Calculated properties

Compound	Symmetry	Case	Theory	Remark	Directional harmonic mean hole mass ⟨1/m_h*⟩⁻¹ [m0]
CsTlTiF6	P3m1	-3% uniaxial strain along [11-20]	revTPSS	doubtful	2.551
α-gallia	R-3c	-	DFT-PBE	-	1.411
ordered Mg0.25Cd0.5Zn0.25S	P3m1	-	DFT (r2SCAN)	-	0.526
ordered InTe0.125S0.125Se0.75	Cm	+1.6% biaxial strain in the (100) plane	DFT (r2SCAN)	-	0.185